Compound  Symmetry  Case  Functional  Result
Hg7S4Se3  R3m  -  PBEsol  bulk elastic modulus 56 GPa
Hf3Te2  I4/mmm, No. 139  +4.5% strain along the [100] axis, no transverse cell relaxation  PBEsol  DOS within ~0.2 eV of EF 0.532 states/eV per atom
SrThI6  R-3  -  PBEsol  formation enthalpy -1.58 eV/atom
Ca2SnSeS2  C2, No. 5  -  PET-OMAD-S (machine-learned potential)  speed of sound (shear waves, polycrystal) 2.842 km/s; elastic-constant Debye temperature TD 326.2 K